r2SCAN+U run on La2CoGaO6 in R-3, spin-unpolarized finished: shear modulus = 71.5 GPa, Young's modulus = 191 GPa
r2SCAN, of the electrons alone, at long wavelengths run on CdSb2Se4 in R-3m finished: birefringence = 0.799, refractive index = 4.112